Computed values

Ru(0001), with a quarter layer of O in hcp hollows (2×2), recoil ejection of Ru from the surface, Ru given 8.108 eV along the outward surface normal, 9 Ru-Ru bonds to the rest of the surface, Δz = 1.23 Å below the highest atom, 1.01 nm² cell, 0 K, single run by r²SCAN molecular dynamics => E_kin,⊥ of the Ru atom at 14.69 fs 7.00 eV, E_kin,⊥ of the Ru atom at 27.32 fs 6.11 eV, E_kin,⊥ of the Ru atom at 43.9 fs 4.77 eV, E_kin,⊥ of the Ru atom at 61.88 fs 3.41 eV, E_kin,⊥ of the Ru atom at 82.88 fs 2.28 eV, E_kin,⊥ of the Ru atom at 109.87 fs 1.42 eV